## ordered W₀.₅Mo₀.₅ (#65)
r²SCAN results
bulk elastic modulus: 297 GPa

## AgCu₂SbSe₄ (#121)
r²SCAN results
bulk elastic modulus: 59 GPa

## Na2PdH2 (I4/mmm)
r²SCAN results
bulk elastic modulus: 30 GPa

## Li₂Co(CO₃)₂ (#43)
r2SCAN+U results
bulk elastic modulus: 52 GPa

## ZrWO4 (P2/c)
r2SCAN+U results
bulk elastic modulus: 218 GPa

## perovskite barium tin oxide
r2SCAN+rVV10 results
bulk elastic modulus: 164 GPa
experiment: bulk modulus = 146 GPa (cubic, ceramic)

## SrAl₂Ge₂ (strontium aluminum germanide) (#164)
r²SCAN results
bulk elastic modulus: 61 GPa

## DyFe₂SiC (#63)
r²SCAN results
bulk elastic modulus: 145 GPa